First-principles data

Task: estimate the PET-MAD-S 1.6 (machine-learned potential) result for LaH2F (space group P63mc).
Answer: energy of mixing from LaF3 and LaH3 in the P63/mmc structure 43.20 meV/atom